Computed values

Within r²SCAN, In2GaN2As (P3m1) is found to have a volume of 17.7 Å³/atom.
HgGa2Se2 (C2/m) was studied in GGA-PBEsol, where its volume equals 26.3 Å³/atom.